DFT results

V_O near the a-La2O3/a-SiO2 interface (3.1 Å into the a-La2O3 from interface 1) was studied in TASK (remark: one site in one model; the same calculation in HSE06 missed its lab check), where its (+1/0) charge transition level above the a-La2O3 VBM equals 3.80 eV.
Within HISS, V_O near the a-La2O3/a-HfO2 interface (within a-HfO2, 5.4 Å beyond interface 1, first shell of 3 Hf) (remark: one site in one model; a metastable level in HSE06; not converged with the cell's size; the same calculation in HSE06 missed its lab check) is found to have a (+1/0) charge transition level above the a-La2O3 VBM of 4.09 eV.